fluorite CaF2, calcium-vacancy-assisted migration of calcium-site nickel, path: the lowest for long-range travel, charge -2; HSE06 hybrid DFT (remark: not checked against measurements); migration barrier 1.46 eV